{"formula": "hexagonal niobium molybdenum nitride NbMoN₂", "sg": "P6̄m2, no. 187", "case": "neutral interstitial H (Hᵢ), 36 atoms per supercell", "xc": "DFT (PBEsol)", "DOS near E_F (about ±0.4 eV) [states/eV per atom]": 0.425}